Calculated properties

Q: What does PBE give for rhombohedral CaAl2HfO6 (space group R32, #155)?
A: The density is 6.036 g/cm³, the mean distance to the nearest neighbour is 1.953 Å, the lattice constant a is 5.262 Å, the lattice constant c is 12.69 Å and the mean distance from the Ca site to its 12 nearest neighbours is 2.649 Å.

Q: What does r2SCAN give for hexagonal FeNbAs2Cl2 (space group P-6m2, #187) (FM state) (remark: doubtful: it includes the strain energy of another functional's geometry)?
A: The energy of formation is -0.43 eV per atom.